Q: What does DFT-PBEsol give for Hf2Si3C5 in P3m1 (+2% biaxial strain in the (11-20) plane)?
A: The energy relative to the unstrained cell is 12.15 meV/atom and the mean in-plane stress, positive in tension is 7.814 GPa.

Q: What does EAM (force field) give for Ni3Pt3Fe2 in P4mm (+2% [001] uniaxial strain, lateral dimensions fixed)?
A: The energy relative to the unstrained cell is 2.766 meV/atom and the uniaxial stress, positive in tension is 3.583 GPa.